Computed values

The (1 1 0) face of CrNi5Zn4 (P4/mmm) (film thickness 5.5 Å) was studied in DFT-PBEsol (remark: doubtful), where its spin polarization near the Fermi level equals 13.28 % and its largest on-site spin moment equals 2.515 Bohr magnetons.
Neutral antisite Co on the Ge sublattice (Co(Ge)) in Ba3Co4Ge4 (I-43m) (supercell size: 33 atoms) was studied in DFT-r2SCAN (remark: doubtful), where its spin polarization near the Fermi level equals -7.53 %, its total magnetic moment per cell equals 4.451 Bohr magnetons and its largest on-site spin moment equals 1.984 Bohr magnetons.